Within PBEsol, calcite-type FeBO3 is found to have a largest local magnetic moment (spin contribution) of 3.622 μB. Experimentally, it has an ordered moment of 4.7 μB (for Fe, 77 K).